## C2N2O6Se2 (C2/c), on the lattice of C2N2O6S2
r2SCAN+D3(BJ) results
mean electron mass: 0.85 m_e